| Formula | Symmetry | System | Method | Remark | Result |
|---|---|---|---|---|---|
| amorphous InGaZnO₄ with a low mass density of 5.53 g cm⁻³ | - | Ga atom (neighbours O at 1.79, 1.85, 1.86 and 1.88 Å; nearest metal Ga at 2.99 Å; 2.33 Å from the defect) at interstitial H (charge +1; as a hydroxyl; nearest metals Ga at 2.3 Å, Zn at 2.6 Å, Zn at 2.7 Å, Ga at 2.9 Å and In at 3.1 Å) | r2SCAN | such values missed their lab check; a learned potential made the glass | ⁷¹Ga QCC (C_Q) -18.4 MHz; quadrupolar asymmetry 0.44 |
| originally pristine wurtzite-type ZnO(101̄0) surface carrying 4.5 H adatoms per nm² | - | reaction H(g) → H(surface), 1.34 nm² surface cell | rev-vdW-DF2//r²SCAN+rVV10 | not checked against measurements | average reaction energy from zero to this coverage -2.67 eV |
| gadolinium-doped wurtzite Al₀.₆₇Sc₀.₃₃N (2.08% of cation sites) | - | zero stress, single Al₃₁Sc₁₆GdN₄₈ SQS, lowest-energy unconstrained switching path found, 48 f.u. reversed | r²SCAN+rVV10 | not checked against measurements | polarization switching barrier 66.3 meV per formula unit |
| interstitial Mn in amorphous SiO₂ | - | total cell charge 0, mean over cells of the lowest-energy site | r2SCAN | not checked against measurements; a learned potential made the glass | insertion energy relative to bulk Mn 2.31 eV; insertion energy relative to an isolated Mn atom -0.91 eV |
| regular Al-O bond near the interface of Al2O3 on As-terminated In0.5Ga0.5As(001) | - | 1.0 Å into the amorphous Al2O3 from interface 1, the upper As-terminated (001) face of In0.5Ga0.5As against Al2O3, total charge 0, reaction: Al-O + H2 → Al-H + H-O | RPBE | one path at one site in one model; the bonds that change differ from those named; not checked against measurements | EIS relative to neutral site + H₂(g) 0.43 eV; ETS relative to neutral site + H₂(g) 2.64 eV; relative energy of the final state (zero: separated neutral site and H₂ gas molecule) 2.31 eV |
| gaseous TiMeF | - | name: fluoro(methyl)titanium | CCSD(T)//ωB97X-D3(BJ) | not checked against measurements | vertical ionization potential 7.45 eV; adiabatic ionisation energy 7.25 eV |
| gaseous Ta(SH)4 | - | name: tetrakis(sulfanyl)tantalum | ωB97X-D3(BJ) | - | Hirshfeld charge on Ta 0.41 e; least positive Hirshfeld charge on one sulfanyl ligand -0.11 e; most positive Hirshfeld charge on one sulfanyl ligand -0.10 e; integrated spin density on the Ta atom (Hirshfeld partitioning) 0.77; lowest Hirshfeld spin population on one sulfanyl ligand 0.05; highest Hirshfeld spin population on one sulfanyl ligand 0.06 |
| the reaction AlH(CH3)2Cl* + Ti(CH3)Cl2* → Ti(CH3)2Cl2* + AlH(CH3)Cl* on Al-terminated γ-TiAl(110) | - | - | harmonic transition-state theory on rev-vdW-DF2 | this method missed its lab check on barriers; close to its periodic image, so may depend on the cell's size; a lower path, on which other bonds change too, may exist; the barrier may be far too high, as the path may not begin at the reactant's lowest pose; only an estimate, as no saddle converged | log10 kb (s⁻¹ per site, unit coverages) at 300 °C 3.6 |
| electron-induced cleavage of a free V(SH)₄ molecule into neutral V(SH)₃, the SH⁺ fragment ion and 2 outgoing electrons | - | - | PBE0-D3(BJ)//ωB97X-D3(BJ) | not checked against measurements | thermochemical onset at 0 K 12.92 eV |
| TiSi | Pnma | Co on Si's site | PBEsol | it's magnetic in only some functionals | local magnetic moment of the Co defect atom, positive when parallel to the cell's total moment 0.00 Bohr magnetons |
| regular Al-O bond near the a-Al₂O₃/a-InGaZnO₄ interface | - | 0.1 Å into the amorphous InGaZnO4 from interface 1, total charge 0, reaction: Al-O + H2 → Al-H + H-O | HISS | one path at one site in one model; the bonds that change differ from those named; a doubtful saddle; no saddle lies above both ends; not checked against measurements | ETS relative to neutral site + H₂(g) 2.26 eV |
| LaPd | Cmcm | (001) top surface, current in that plane and perpendicular to [100], single crystal with fully diffuse surfaces | r²SCAN + a Boltzmann size-effect model | not checked against measurements; its bulk resistivity comes from a calculation that missed its lab check | thin-film resistivity at 295 K and 5 nm thickness 54.0 micro-ohm cm; thin-film resistivity at 295 K and 10 nm thickness 41.8 micro-ohm cm; thin-film resistivity at 295 K and 20 nm thickness 35.7 micro-ohm cm |
| gaseous PbS2⁺ | - | doublet, cation of: lead disulfide | ωB97X-D3(BJ) | - | min. Pb-S distance (centre to ligand) 2.186 Å; longest centre–ligand distance r_max(Pb–S) 2.336 Å; θ(S–Pb–S) 180 deg |
| SiO2 on Si(001) | - | Si dangling bond (backed by three Si, a model of the Pb1 centre) with added S near the interface, 0.7 Å into the Si from interface 2 | HSE06 | one site in one model; the passivant also bonds to other atoms | spin-only total magnetic moment of the supercell, charge state +1 0.00 Bohr magnetons; distance from the S atom to its nearest bonded neighbor, Si, in the +1 charge state 2.154 Å; IAO charge of the S atom, charge state +1 -0.37 e |
| wurtzite GaN | P63mc | In on Ga's site next to a vacancy of N, net spin 0 μB at charge +3 and 1 μB at charge +2 | HSE06 | such values missed their lab check | Franck–Condon shift dFC in charge state +3, from the geometry of charge state +2 0.74 eV; SHR in charge state +3, from the geometry of charge state +2 40; effective phonon energy at charge +3, +3/+2 configuration coordinate 16 meV; Franck–Condon shift dFC in charge state +2, from the geometry of charge state +3 0.92 eV; SHR in charge state +2, from the geometry of charge state +3 44; effective phonon energy at charge +2, +3/+2 configuration coordinate 18 meV |
| P21/c monoclinic phase of HfO₂ with Ge dopants occupying 18.8% of cation sites | - | fully relaxed, single Hf₂₆Ge₆O₆₄ SQS | r2SCAN | not checked against measurements; the monoclinic phase is strongly distorted | minimum pseudocubic lattice parameter 5.053 Å; bpc (apc ≤ bpc ≤ cpc) 5.063 Å; maximum pseudocubic lattice parameter 5.357 Å |